DFT results

r2SCAN+rVV10 run on rhombohedral NiTe [#166] finished: wavelength of the reflectance dip = 690 nm, reflectance R(λ_dip) = 65 %
DFT-r2SCAN run on tetragonal ordered YSe0.8S0.2 [#139] finished: wavelength of the reflectance dip = 400 nm, reflectance R(λ_dip) = 6 %
DFT-r2SCAN run on orthorhombic CoFeTiZn [#47] finished: wavelength of the reflectance dip = 630 nm, reflectance R(λ_dip) = 54 %
DFT-r2SCAN run on tetragonal HfRu2Si [#123] finished: wavelength of the reflectance dip = 420 nm, reflectance R(λ_dip) = 43 %
DFT-r2SCAN run on ZrPt2 [I4/mmm] finished: wavelength of the reflectance dip = 610 nm, reflectance R(λ_dip) = 42 %
DFT-r2SCAN run on orthorhombic Cu3Sn [#63] finished: wavelength of the reflectance dip = 650 nm, reflectance R(λ_dip) = 50 %
DFT-r2SCAN run on tetragonal BaGa4Zn3 [#123] finished: wavelength of the reflectance dip = 600 nm, reflectance R(λ_dip) = 59 %
DFT-r2SCAN run on W2Rh9Zn [P4/mmm] finished: wavelength of the reflectance dip = 670 nm, reflectance R(λ_dip) = 65 %
r2SCAN+rVV10 run on trigonal InSe6Ti3 [#164] finished: wavelength of the reflectance dip = 500 nm, reflectance R(λ_dip) = 29 %
DFT-r2SCAN run on tetragonal CdIn6K [#123] finished: wavelength of the reflectance dip = 490 nm, reflectance R(λ_dip) = 62 %
DFT-r2SCAN run on tetragonal GeHfRh4Zn2 [#123] finished: wavelength of the reflectance dip = 650 nm, reflectance R(λ_dip) = 47 %
DFT-r2SCAN run on tetragonal BaPt2Sr2 [#127] finished: wavelength of the reflectance dip = 400 nm, reflectance R(λ_dip) = 37 %
DFT-r2SCAN run on Zr3Ag [Pm-3n] finished: wavelength of the reflectance dip = 460 nm, reflectance R(λ_dip) = 60 %
DFT-r2SCAN run on orthorhombic Ga9La3Rh2 [#71] finished: wavelength of the reflectance dip = 630 nm, reflectance R(λ_dip) = 54 %
DFT-r2SCAN run on cubic ordered Zr0.5Ti0.5Al2 [#216] finished: wavelength of the reflectance dip = 570 nm, reflectance R(λ_dip) = 55 %
r2SCAN+U run on rhombohedral Cr3Cu2MnO8 [#166] finished: wavelength of the reflectance dip = 500 nm, reflectance R(λ_dip) = 15 %
DFT-r2SCAN run on triclinic AlGa8 [#2] finished: wavelength of the reflectance dip = 630 nm, reflectance R(λ_dip) = 84 %
DFT-r2SCAN run on hexagonal Ni2Si3 [#194] finished: wavelength of the reflectance dip = 570 nm, reflectance R(λ_dip) = 39 %
DFT-r2SCAN run on monoclinic IrRuSi2 [#8] finished: wavelength of the reflectance dip = 590 nm, reflectance R(λ_dip) = 42 %
DFT-r2SCAN run on hexagonal CaGaGeRh3 [#187] finished: wavelength of the reflectance dip = 650 nm, reflectance R(λ_dip) = 64 %
DFT-r2SCAN run on monoclinic BeGeNb2 [#11] finished: wavelength of the reflectance dip = 390 nm, reflectance R(λ_dip) = 46 %
DFT-r2SCAN run on cubic AgRhSc2 [#225] finished: wavelength of the reflectance dip = 490 nm, reflectance R(λ_dip) = 29 %
DFT-r2SCAN run on orthorhombic CuLa2Pd3 [#25] finished: wavelength of the reflectance dip = 710 nm, reflectance R(λ_dip) = 43 %
DFT-r2SCAN run on monoclinic Ga2PdPt [#4] finished: wavelength of the reflectance dip = 660 nm, reflectance R(λ_dip) = 50 %